Computed values

When WMoSi4 in Cmmm, orthorhombic is calculated with r2SCAN, the volume is 13.4 Å3/atom.